First-principles data

At the r2SCAN ΔSCF level, an Al–H defect pair (Al(C)–H(i)) in C (Fd-3m) (charge 0, atom: C with 1 H at 1.10 Å, 3 C at 1.52 to 1.54 Å and 1 Al at 2.01 Å, 1.1 Å from the defect) (remark: such values missed their lab check) shows an initial-state part of the C 1s shift (relative to the perfect crystal) of -0.09 eV and a final-state (screening) part of the C 1s shift (relative to the perfect crystal) of -0.04 eV.
According to r2SCAN+rVV10, Pca2₁ Hf0.5Zr0.5O2 with 6.25% Y on cation sites, compensated by vacancies on 1.56% of O sites ((111) film, ε_xx = ε_yy = 0%, single SQS cell (Hf15Zr15Y2O63)) has a density of 8.013 g/cm³ and an effective polar phonon frequency of 303 cm-1.
At the r2SCAN+rVV10 level, In_4 cluster on the clean Ti-terminated TiN(111) surface (best structure from the search, no reaction with the substrate) (remark: this method missed its lab check; a larger cell may hold a lower, longer shape; the slab's magnetism may be an artefact) shows a binding energy per atom against isolated adatoms (positive if bound) of 0.28 eV, an energy to detach one atom as an isolated adatom of 0.52 eV, a binding energy per atom against free atoms (positive if bound) of 3.55 eV and an energy to split into adsorbed clusters of 2 and 2 atoms of 0.73 eV.
According to PBEsol on r2SCAN+rVV10 geometries, a shorted capacitor of polar (Pca21) Hf0.5Zr0.5O2 (001) between Ru(0001) electrodes (8 cation planes thick, ordered alloy, hcp Ru strained to fit the film, abrupt single-domain model, polarization counted from cubic fluorite, polarized from bottom to top, with one O vacancy in the outermost layer at the bottom interface, one per 79 Å², neutral cell) (remark: not checked against measurements; the electrode is strained by up to 5.9%) has a vacancy formation energy (relative to O2 at 0 K, uncorrected) of 3.31 eV.